Simulation summary

We ran PBEsol on Ta4NbV3Fe4 in P2/m, No. 10 (remark: without LO-TO splitting) and found that its top optical phonon is 388 cm-1.